Rb2Hg2UI6 (C2/m) | r²SCAN+rVV10 | highest spin moment in any atom-centred sphere 2.11 μB
Y5Ir4Sn (P4/mmm) | r²SCAN | mean atoms-in-molecules (AIM) charge on Y 1.66 e | mean atoms-in-molecules (AIM) charge on Ir -1.79 e | mean atoms-in-molecules (AIM) charge on Sn -1.14 e
Ba4HfAs4 (P42/nmc) | r²SCAN+rVV10 | nearest-neighbour bond length d(Hf–As) 2.58 Å | nearest-neighbour bond length d(Ba–As) 3.32 Å
Ra4LaIr3O12 (C2/m) | HSE | calculated band gap Eg 1.29 eV